According to hybrid DFT (HSE06), the Au2BaMgZn(100) surface (#119) (film thickness 6.5 Å) (remark: doubtful: it includes the strain energy of another functional's geometry) has a surface energy per unit area of 0.70 J/m^2.

At the DFT-PBEsol level, the NbSbSi(101) surface (#129) (film thickness 13.3 Å) shows a surface energy per unit area of 1.82 J/m^2.

According to DFT-PBEsol, the Cu4Ti(100) surface (#87) (film thickness 5.8 Å) has a surface energy per unit area of 2.36 J/m^2.

At the DFT (r2SCAN) level, the ordered SnS0.5Te0.5(010) surface (#26) (film thickness 13.8 Å) (remark: doubtful: the cells may differ in a second way, such as a distortion that only some of them made, so their differences needn't come from the stated change) shows a surface energy per unit area of 0.26 J/m^2.

At the DFT (r2SCAN) level, the Ag2AuIn(11-20) surface (#156) (film thickness 9.0 Å) shows a surface energy per unit area of 0.62 J/m^2.

At the DFT (r2SCAN) level, the (010) surface of ScTi2N2 (Immm) (6.2 Å film) shows a surface energy per unit area of 1.83 J/m^2.

At the DFT-PBEsol level, the CuFe4Hf5(110) surface (#123) (film thickness 8.7 Å) shows a surface energy per unit area of 2.25 J/m^2.

At the SevenNet-l3i5 (machine-learned potential) level, the Hf6NO(11-20) surface (#148) (film thickness 11.0 Å) shows a surface energy per unit area of 1.33 J/m^2.

According to DFT (r2SCAN), the ordered W1.5Mo0.5Cr(110) surface (#123) (film thickness 8.6 Å) has a surface energy per unit area of 3.36 J/m^2.

According to r2SCAN+rVV10, the Cl6Cr2In(11-20) surface (#162) (film thickness 12.4 Å) (remark: doubtful: it includes the strain energy of another functional's geometry) has a surface energy per unit area of 0.21 J/m^2.

At the PET-OMAD-S (machine-learned potential) level, the Ga4PdSc5(101) surface (#123) (film thickness 13.0 Å) shows a surface energy per unit area of 1.50 J/m^2.

According to MACE-MPA-0 (machine-learned potential), the RhSi2Ti2(100) surface (#127) (film thickness 6.1 Å) has a surface energy per unit area of 2.15 J/m^2.

At the DFT-PBEsol level, the In3Sr4Zn(110) surface (#123) (film thickness 13.9 Å) shows a surface energy per unit area of 0.58 J/m^2.

At the HSEsol level, the ordered InP0.2As0.6Sb0.2(100) surface (#44) (film thickness 8.7 Å) (remark: doubtful: it includes the strain energy of another functional's geometry) shows a surface energy per unit area of 0.57 J/m^2.

At the AM05 level, the ordered PbS0.8Se0.2(001) surface (#87) (film thickness 11.9 Å) (remark: doubtful: it includes the strain energy of another functional's geometry) shows a surface energy per unit area of 0.22 J/m^2.

According to r2SCAN+rVV10, the BaNi3P2(100) surface (#12) (film thickness 19.8 Å) has a surface energy per unit area of 1.40 J/m^2.